formula & system & functional & remark & shortest edge of the pseudocubic cell [Å] & middle edge of the pseudocubic cell [Å] & longest edge of the pseudocubic cell [Å] \\
\hline
Ti-substituted Hf0.5Zr0.5O2 (monoclinic, P21/c) with a Ti cation fraction of 12.5% & stress-free, one quasi-random Hf14Zr14Ti4O64 cell & LDA & not checked against measurements & 5.025 & 5.126 & 5.198 \\
antipolar orthorhombic (Pbca) HfO2 with Al on 3.12% of the cation sites and Nb on 3.12% of the cation sites & stress-free, one quasi-random Hf30AlNbO64 cell & r2SCAN & not checked against measurements & 4.994 & 5.051 & 5.211 \\
Hf0.5Zr0.5O2:Sc (Pca2₁, 6.25% cation-site substitution, 1.56% of O sites vacant for charge balance) & clamped to the polar phase's (111) plane at -2% biaxial strain, in its own lowest orientation, one quasi-random Hf15Zr15Sc2O63 cell & r2SCAN+rVV10 & not checked against measurements & 5.011 & 5.042 & 5.192 \\
orthorhombic ZrO2 (space group Pbca, antipolar) & clamped to the polar phase's (001) plane at 0% biaxial strain, in its own lowest orientation & LDA & not checked against measurements & 4.990 & 5.016 & 5.213 \\
La,F-codoped monoclinic Hf0.5Zr0.5O2 (P21/c) with La on 12.5% of cation sites and F on 6.25% of anion sites & stress-free, one quasi-random Hf14Zr14La4O60F4 cell & r2SCAN+rVV10 & not checked against measurements & 5.228 & 5.231 & 5.385 \\
orthorhombic antipolar HfO2 (space group No. 61, Pbca) containing lutetium on 6.25% of its cation sites and charge-balancing oxygen vacancies on 1.56% of its O sites & stress-free, one quasi-random Hf30Lu2O63 cell & r2SCAN+rVV10 & not checked against measurements & 5.003 & 5.072 & 5.227 \\
monoclinic (P21/c) ZrO2 with Sc on 6.25% of the cation sites, compensating vacancies on 1.56% of the O sites and uncompensated vacancies on 3.12% of the O sites & stress-free, one quasi-random Zr30Sc2O61 cell & PBEsol & not checked against measurements & 5.131 & 5.189 & 5.290 \\
P42/nmc tetragonal ZrO2 containing 6.25% barium and 6.25% tungsten on the metal sites & stress-free, one quasi-random Zr28Ba2W2O64 cell & r2SCAN & not checked against measurements; the tetragonal cell is distorted, and is tetragonal only on average & 5.155 & 5.177 & 5.270 \\
vacancy-compensated Dy-doped HfO2 (monoclinic, P21/c) with 12.5% Dy on cation sites and 3.12% vacancies on O sites & stress-free, one quasi-random Hf28Dy4O62 cell & PBEsol & not checked against measurements & 5.147 & 5.198 & 5.302 \\
tetragonal P42/nmc phase of Hf0.5Zr0.5O2 with Al (6.25% of cation sites) and Gd (6.25% of cation sites), charge-balanced by vacancies on 3.12% of the O sublattice & stress-free, one quasi-random Hf14Zr14Al2Gd2O62 cell & r2SCAN & not checked against measurements; the tetragonal cell is distorted, and is tetragonal only on average & 5.108 & 5.112 & 5.169 \\
tetragonal (P42/nmc) ZrO2 with La on 6.25% of the cation sites, Ga on 6.25% of the cation sites and compensating vacancies on 3.12% of the O sites & stress-free, one quasi-random Zr28La2Ga2O62 cell & r2SCAN & not checked against measurements & 5.126 & 5.178 & 5.182 \\
Mg-doped tetragonal (P42/nmc) ZrO2 with Mg on 6.25% of cation sites and compensating vacancies on 3.12% of O sites & clamped to the polar phase's (111) plane at 0% biaxial strain, in its own lowest orientation, one quasi-random Zr30Mg2O62 cell & r2SCAN & not checked against measurements & 5.089 & 5.090 & 5.197 \\